DFT results

Formula & System & Method & Remark & Mean harmonic wavenumber weighted by IR intensity [cm-1] \\
\hline
hydroxylated (101) face of α-cristobalite SiO$_2$ with 4.9 OH nm⁻² present as single silanols & band of the Si-O stretch of OH bonded to Hf and Si (mixed with the torsion of OH bonded to Si; 2 modes per cell) at the reacting site after the step O-HfCl3* + H2O → O-HfCl2(OH)* + HCl (earlier: HfCl4 binds at O-H and loses Cl as HCl), cell area 1.6 nm² & r2SCAN+rVV10 & such values missed their lab check in r2SCAN+rVV10; the product may have lower forms & 821 \\